Calculated properties

[hybrid DFT (HSE06)] α-quartz silicon dioxide (P3221), As–B defect pair (AsSi–BSi), charge -1, spin 1/2, about C1 symmetry, nucleus: B with 4 O at 1.45 to 1.49 Å, part of the defect, 2.9 Å from the atom with the most spin (remark: this charge is never the stable one): e²qQ/h for ¹¹B = -0.30 MHz, asymmetry parameter of the electric-field-gradient (EFG) tensor = 0.62, Voronoi spin population of the atom = -0.002 electrons, s-projected spin magnetization within the atom's PAW sphere = -0.002 electrons, site-projected net spin of p character (PAW sphere) = -0.003 electrons
[hybrid DFT (HSE06)] cubic boron nitride (BN) (F-43m), N vacancy defect (VN), charge +2, spin 1/2, about Td symmetry, nucleus: B with 3 N at 1.49 Å, with the most spin, mean of 4 alike: e²qQ/h for ¹¹B = 3.65 MHz, asymmetry parameter of the electric-field-gradient (EFG) tensor = 0.00, Voronoi spin population of the atom = 0.176 electrons, s-projected spin magnetization within the atom's PAW sphere = 0.005 electrons, site-projected net spin of p character (PAW sphere) = 0.066 electrons
[r2SCAN on HSE06 geometries] 3C-carborundum (F-43m), B replacing C (BC), 3C polytype, charge 0, spin 1/2, about C1 symmetry, nucleus: B with 4 Si at 1.92 to 2.02 Å, part of the defect and with the most spin: e²qQ/h for ¹¹B = 2.00 MHz, Voronoi spin population of the atom = 0.298 electrons
[r2SCAN on HSE06 geometries] zinc-blende GeSi, B–H defect pair (B_Ge–H_i), an ordered alloy, charge -1, spin 1/2, about C3v symmetry, nucleus: B with 1 H at 1.32 Å and 3 Si at 2.05 Å, part of the defect, 3.06 Å from the atom with the most spin (remark: this charge is never the stable one; probably depends on the cell's size): e²qQ/h for ¹¹B = 1.02 MHz, Voronoi spin population of the atom = 0.106 electrons
[DD-PBE0 on HSE06 geometries] beta-trisilicon tetranitride, B–P defect pair (BSi–PSi), charge +1, spin 1/2, about C1 symmetry, nucleus: B with 4 N at 1.56 to 1.71 Å, part of the defect, 1.71 Å from the atom with the most spin (remark: the sign means little, as η is near 1): e²qQ/h for ¹¹B = -1.05 MHz
[hybrid DFT (HSE06)] diamond cubic elemental silicon, B–In defect pair (BSi–InSi), charge -1, spin 1/2, about C3v symmetry, nucleus: B with 3 Si at 2.04 Å and 1 In at 2.46 Å, part of the defect and with the most spin: e²qQ/h for ¹¹B = 1.60 MHz, asymmetry parameter of the electric-field-gradient (EFG) tensor = 0.00, Voronoi spin population of the atom = 0.311 electrons, s-projected spin magnetization within the atom's PAW sphere = 0.011 electrons, site-projected net spin of p character (PAW sphere) = 0.142 electrons